Q: What does r2SCAN+rVV10 give for C12H14CoLiN10O2 (space group C2/c)?
A: The electrons per atom (filled shells, N 2p) is 3.6, the band centre from the valence band top (filled shells, N 2p) is -3.38 eV, the electrons per atom (filled shells, H 1s) is 0.5 and the band centre from the valence band top (filled shells, H 1s) is -6.72 eV.

Task: estimate the r2SCAN+rVV10 result for K<sub>2</sub>AgCaBr<sub>5</sub> (space group Cmc2<sub>1</sub>, No. 36).
Answer: mean Bader charge (K) 0.85 e, mean Bader charge (Ag) 0.45 e, mean Bader charge (Ca) 1.57 e and mean Bader charge (Br) -0.74 e

Q: What does r²SCAN give for Sr2ZnGa3 (space group Fmmm)?
A: The colour CIELAB (L*) is 77, the colour CIELAB (a*) is 5, the colour CIELAB (b*) is 31 and the colour CIELAB (C*) is 32.

Task: estimate the r²SCAN result for α-HgCrO<sub>4</sub>.
Answer: r2SCAN gap without the coupling 2.01 eV

Task: estimate the r²SCAN result for GaSnGe<sub>2</sub> (space group I-42d, No. 122).
Answer: unscreened plasma energy of free electrons 5.09 eV, lowest plasmon 14.42 eV, sunlight absorbed by an opaque piece 53 %, daylight through a 10 nm film 52 %, width of hyperbolic range 0.00 eV and mean interband ε2 from 800 to 2500 nm 5.9

Q: What does r²SCAN give for Sr<sub>3</sub>Zn<sub>2</sub>Ga<sub>3</sub> (space group Cmcm, No. 63)?
A: The absorption of a small sphere in water (400 to 700 nm) is 20 μm²/μm³ and the absorption of a small sphere in water (700 to 1350 nm) is 6.4 μm²/μm³.

Q: What does r²SCAN give for GaTi<sub>8</sub>N<sub>4</sub> (space group I4/m, No. 87)?
A: The permittivity at 633 nm (ε1) is 2.2 and the permittivity at 633 nm (ε2) is 19.

Q: What does r²SCAN give for Ca<sub>2</sub>Rh<sub>12</sub>Si<sub>7</sub> (space group P-6, No. 174)?
A: The resistivity times mean free path along worst axis is 42.6 ×10⁻¹⁶ Ω m².